Computed values

DFT (r2SCAN) gives RhSbSe (P213) a magnetic moment of 0.00 μB/atom.